DFT results

ZnHgCd2S4 in P3m1 ((0001)-plane biaxial strain: -0.8%) was studied in PBE+D3(BJ), where its mean electron mass equals 0.09 electron masses.
HfSiC2 in P63mc was studied in GGA-PBEsol, where its mean electron mass equals 0.30 electron masses.
Within SCAN, HfGeTi2O8 in Pmm2 is found to have a mean electron mass of 0.54 electron masses.
Within GGA-PBEsol, Sc4InGaN6 in Pm is found to have a mean electron mass of 0.44 electron masses.
Within PBEsol+U, Sr2ScNbO6 in P4/mmm is found to have a mean electron mass of 0.62 electron masses.
ZrSi2O6 in C222 was studied in GGA-PBE, where its mean electron mass equals 0.65 electron masses.
Ga4In4SSe7 in P3m1 (under biaxial strain of +1.5% in the (0001) plane, other dimensions fixed) was studied in PBE+D3(BJ) (remark: doubtful: the gap is so narrow that the bands may be inverted), where its mean electron mass equals 0.09 electron masses.
W4SeS7 in Cm (-1.6% biaxial strain in the (100) plane) was studied in GGA-PBE (remark: doubtful), where its mean electron mass equals 0.45 electron masses.
Within revTPSS, TiSiC2 in R3m (remark: doubtful) is found to have a mean electron mass of 0.82 electron masses.
AlGaSc2O6 in R3 (under 10 GPa pressure) was studied in SCAN (remark: doubtful), where its mean electron mass equals 3.06 electron masses.
Within GGA-PBE, TiSnMg2O6 in P4mm is found to have a mean electron mass of 0.58 electron masses.
Within WC, ScBiO3 in R3c is found to have a mean electron mass of 0.70 electron masses.
Measurements on AlAs (F-43m) find an electron mass of 0.35 m_e (zincblende, X minimum). Within GGA-PBE, AlAs is found to have a mean electron mass of 0.32 electron masses.
Te2MoO9 in P-3m1 was studied in GGA-PBEsol, where its mean electron mass equals 0.23 electron masses.
Pb3ZnO4 in P4mm was studied in PBE+D3(BJ), where its mean electron mass equals 0.45 electron masses.
Within mBJ, Ag7NaO4 in R-3m (in the CuAg7O4 lattice) is found to have a mean electron mass of 0.71 electron masses.
NbTaK2O6 in R3m was studied in GGA-PBEsol, where its mean electron mass equals 0.47 electron masses.
Within LDA, InGa3Se2S2 in P3m1 is found to have a mean electron mass of 0.12 electron masses.
Within mBJ, TiHfSr2O6 in P4/mmm (under 6 GPa pressure) (remark: doubtful) is found to have a mean electron mass of 0.90 electron masses.
GaInCu2O4 in P-3m1 was studied in r2SCAN+D3(BJ), where its mean electron mass equals 0.49 electron masses.
GaAlP2 in Cm (+1.2% uniaxial strain along [010]) was studied in PBEsol+D3 (remark: doubtful), where its mean electron mass equals 0.32 electron masses.
GaB2N2P in Cm was studied in LDA, where its mean electron mass equals 0.42 electron masses.
Within PBE+D3, AlB3N4 in Imm2 (under 6 GPa pressure) (remark: doubtful) is found to have a mean electron mass of 0.73 electron masses.
Within TPSS, SnGe2O6 in C2 (under biaxial strain of +2% in the (010) plane, other dimensions fixed) is found to have a mean electron mass of 0.43 electron masses.
Within r²SCAN, an ultrathin sheet of HgPbSe2 (in-plane strain: -1.5%, biaxial) is found to have a mean electron mass of 0.10 electron masses.
ZrTiSr2O6 in P4/mmm (in the Ca2TiZrO6 lattice) was studied in r²SCAN, where its mean electron mass equals 0.62 electron masses.
SrMg2N2 in P4mm (-1.5% uniaxial strain along [100]) was studied in WC, where its mean electron mass equals 0.23 electron masses.
AlCuCl4 in P2/m (+2.4% [100] uniaxial strain, lateral dimensions fixed) was studied in PBE+D3(BJ), where its mean electron mass equals 0.48 electron masses.
SnSe in Cmcm was studied in vdW-DF-C09, where its mean electron mass equals 0.18 electron masses.
In experiments on KI (Fm-3m), the electron mass is 0.536 m_e (polaron mass, cyclotron resonance). Within PBEsol+SOC, KI in Pm-3m is found to have a mean electron mass of 0.29 electron masses.
Within LDA, Zn4S3Se in Pm (ε_[001] = +0.75%, uniaxial) is found to have a mean electron mass of 0.16 electron masses.
Within revTPSS, Zn3CdSSe3 in R3m (ε_[1-100] = +1%, uniaxial) is found to have a mean electron mass of 0.11 electron masses.